bare Ge(100), with buckled dimers (p(2×2)), one impact of a neutral 15 eV Ar atom, incident along the normal, on a line that passes 1.00 Å from Ge 1.6 Å below the top and 1.57 Å from Ge 3.0 Å below the top, slab at 0 K by r²SCAN molecular dynamics (remark: one trajectory, not a mean) -> max. Ar depth relative to the highest host atom (positive below, negative above) 0.99 Å, minimum projectile–Ge distance along the trajectory 1.87 Å, highest single-atom germanium recoil energy in the target 3.24 eV